Compound; Symmetry; Case; Method; Remark; Result
sublimation Rh2(C11H19N2)4(s) → Rh2(C11H19N2)4(g) (C11H19N2 has SMILES CC(C)(C)c1cc(C(C)(C)C)[n-]n1); -; molecular crystal, space group C2/c, 2 formula units per primitive cell; rev-vdW-DF2; "this method missed its lab check on differences between like compounds; this functional's sublimation energies depend on the pseudopotentials"; "ΔE_sub (static, no vibrations) 183.1 kJ/mol; Δ_subH at 298 K 180.6 kJ/mol; static sublimation energy without molecular relaxation 188.3 kJ/mol; ΔE_relax (isolated molecule, crystal geometry → optimized geometry) -5.1 kJ/mol"
amorphous Al2O3 film surface with an areal OH density of 7.2/nm²; -; "reaction C6H5FN* + H* → FC6H4NH2 at a full inhibitor layer of FC6H4NH2 (bound by FC6H4NH2 + OH* → C6H5NF* + H2O; 3.6 per nm²), 1.11 nm² cell"; HSE06-D3(BJ)//r2SCAN+rVV10; "r2SCAN+rVV10 missed its lab check on layers' densities and losses; one patch of a glass that a learned potential made; the slab has a lower form"; "energy barrier to reaction 0.88 eV; energy of reaction to the adsorbed products 0.17 eV; energy of reaction to the separated products 1.41 eV; byproduct desorption energy, E_des 1.24 eV"
amorphous In-Zn oxide (In:Zn = 1:1); -; "O atom (neighbours Zn at 1.94 Å (which has 4 O), In at 2.09 Å (5 O), In at 2.24 Å (6 O), Zn at 2.27 Å (4 O); 1.68 Å from the defect) at an O vacancy (charge +2; the missing O was bonded to 1 In and 3 Zn; nearest metals Zn at 1.9 Å, In at 2.1 Å, Zn at 2.2 Å, Zn at 3.1 Å and Zn at 3.2 Å)"; r2SCAN; "such values missed their lab check; a learned potential made the glass"; "¹⁷O C_Q 2.96 MHz; ηQ 0.32"
perovskite-structured SrTiO3; -; (001) film clamped to the lattice of LaNiO3, space group I4cm, pseudocubic axes a ≤ b; PBEsol; "not checked against measurements; omits the quantum motion that keeps real SrTiO3 non-polar"; "mean polar displacement Δ_Ti along a 0.000 Å; b component of the average Ti polar displacement 0.000 Å; mean Ti polar displacement along the c axis 0.129 Å"
a-InGaZnO (In:Ga:Zn = 4:1:1); -; O atom (of those within 4 Å) whose 1s level changes most at an O vacancy (charge +2); HSE06 ΔSCF on r2SCAN geometries; "not checked against measurements; a learned potential made the glass; without the cell's charged background, about 0.2 eV higher per unit of positive charge; some sites include a lasting rearrangement of the glass"; "mean shift in O 1s core-electron binding energy (ΔCEBE) across 16 sites, measured from the oxygen average in the defect-free film 0.43 eV; O 1s core-level binding energy shift relative to the O average in the defect-free film (minimum over 16 sites) -0.29 eV; O 1s core-level binding energy shift relative to the O average in the defect-free film (maximum over 16 sites) 0.86 eV; average O 1s binding energy of the 3 sites bonded to 2 In and 1 Ga minus the average for O in the defect-free film 0.51 eV; O 1s ⟨ΔEb⟩ over the 3 sites with bonds to 2 In, 1 Ga and 1 Zn (zero at the mean O binding energy of the film without defects) 0.75 eV; O 1s core-level shift (CLS) averaged over the 3 sites with 3 In as bonded neighbours and referenced to the mean O binding energy in the defect-free film 0.08 eV"
interstitial H near the interface of Si4O5N2 on Si(001); -; 1.9 Å into the amorphous Si4O5N2 from interface 2, bonded to 1 N at charge +1, bonded to 1 Si at charge -1; TASK; "one site in one model; shallow levels aren't counted; its depth differs with its charge"; "most stable defect charge state with the Fermi energy at the top of the silicon valence band 1 e; stable charge q with the Fermi energy at the bottom of the Si conduction band -1 e"
4-layer stack of InSe in AbbA BccB CaaC AbbA stacking; -; sites lettered from the bottom, anions in capitals, doped by two symmetric gates, carriers at 300 K, atoms held fixed; rev-vdW-DF2 with spin-orbit coupling; not checked against measurements; "fraction of the 2DHG in layer 1 from the bottom at sheet density ps = 3×10¹³ cm⁻² 0.20; fraction of the 2DHG in layer 2 from the bottom at sheet density ps = 3×10¹³ cm⁻² 0.30; fraction of the 2DHG in layer 3 from the bottom at sheet density ps = 3×10¹³ cm⁻² 0.30; fraction of the 2DHG in layer 4 from the bottom at sheet density ps = 3×10¹³ cm⁻² 0.20; fraction of the 2DHG in layer 1 from the bottom at sheet density ps = 1×10¹³ cm⁻² 0.17; fraction of the 2DHG in layer 2 from the bottom at sheet density ps = 1×10¹³ cm⁻² 0.32"
Ag; Fm-3m; Pt on Ag's site; PBEsol; this method missed its lab check; "trace of the relaxation volume tensor -2.5 Å3; formation energy sensitivity to equibiaxial tensile strain in the (111) plane, ∂E_form/∂ε 21 meV/%; dE_f/dε (uniaxial stress ∥ [100], tensile ε > 0) 3 meV/%"
an O vacancy near the interface of amorphous Al2O3 on amorphous InGaZn4O7; -; 2.6 Å into the amorphous InGaZn4O7 from interface 2, total charge +2, reaction: H in the O vacancy + H on a nearby anion → the vacancy + H2; HISS; "one path at one site in one model; not checked against measurements"; reverse activation energy 0.48 eV
HI* on Si-terminated IrSi(011) (setting with b < a < c); -; -; rev-vdW-DF2; some starts fell apart, so it may be short-lived; "shortest adsorbate-to-substrate I–Ir bond distance 2.96 Å; d(I–H) in the adsorbate 1.67 Å"
HF-induced Si–O scission of SiF3-OSi(NH2)3 (SiON cluster model) in water; -; 3 further explicit waters, etchant at 1 mol/L, associative path; r2SCAN-D4/SMD//B3LYP-D4; "this method missed its lab check; the change with temperature is unreliable"; log10 k (Eyring, per bond, k in s⁻¹, 80 °C, 1 M etchant) 7.9
gas-phase reaction Zr(N(CH3)2)4 + SiH3OH → Zr(N(CH3)2)3(OSiH3) + HN(CH3)2; -; "second reactant: a molecular model of a lone silanol, in its smallest model; surface modeled: silica"; PW6B95-D3(BJ)//ωB97X-D3(BJ); not checked against measurements; reaction enthalpy ΔHr (298 K) -97.3 kJ/mol
oxygen vacancy (V_O) with adjacent yttrium-for-hafnium substitution (2 Y for 2 Hf) near the interface of amorphous InGaZnO4 with amorphous HfO2; -; 0.0 Å into the amorphous HfO2 from interface 1; HISS; "one site in one model; one charge is only metastable; a nearby site is lower; a lower state of another sort isn't counted; includes a wider rearrangement of the stack; the same calculation in HSE06 missed its lab check"; "(0/-1) charge transition level above the a-InGaZnO4 VBM 5.49 eV; (0/-2) charge transition level above the a-InGaZnO4 VBM 4.32 eV"
clean AlN(11-20); -; neutral Ge atom on Al's site, 1.07 nm² cell; r2SCAN+rVV10; the reference has a trapped carrier, so it depends on that one's depth; "change in the cell's outward dipole (with Ge in the top atomic layer, from the slab with Ge in the fifth atomic layer) 0.79 e Å; change in the cell's outward dipole (with Ge in the second atomic layer, from the slab with Ge in the fifth atomic layer) 0.55 e Å; change in the cell's outward dipole (with Ge in the third atomic layer, from the slab with Ge in the fifth atomic layer) 0.40 e Å; change in the cell's outward dipole (with Ge in the fourth atomic layer, from the slab with Ge in the fifth atomic layer) 0.19 e Å"
the reaction Ta(HBr)(NH)* → Ta(NH)* + HBr* on N-terminated ε-TaN(10-11); -; -; r2SCAN+rVV10//rev-vdW-DF2; this method puts whole depositions too far uphill; ΔE of reaction with adsorbates at infinite separation -0.21 eV
orthorhombic HfO2; Pca21, #29; complex formed by a fluorine atom occupying an oxygen lattice site and the hydrogen interstitial, charge 0, at a 3-fold site of O, C1 symmetry, atom: the defect's H, with 2 Hf, 1 F and 4 O as neighbours; r2SCAN; -; "highest local vibrational mode (LVM) frequency with only this atom allowed to move 1580 cm-1; Einstein wavenumber along the intermediate principal axis (all other atoms fixed) 1225 cm-1; lowest principal Einstein frequency of the atom with the rest of the lattice held fixed 1039 cm-1"